DFT results

Within transition-state theory on r2SCAN+rVV10 (no better than guessing on published processes), the initial uptake of methoxo(methyl)bis(methylcyclopentadienyl)hafnium after the inhibitor pyridine (100 Pa; a full layer wherever it stays) on bare copper(111) versus amorphous HfO2, OH coverage 6.7 nm⁻² (precursor pressure of 10 Pa) (remark: this method missed its lab check on sticking probabilities; first steps on ideal surfaces, not a film's selectivity; one patch of a glass that a learned potential made; this approach missed its lab check on selectivity; uptake on Cu(111) may be too low; uptake on HfO2 may be too low) is found to have a log10[uptake rate on Cu(111) / uptake rate on HfO2] at 250 °C of -54.7.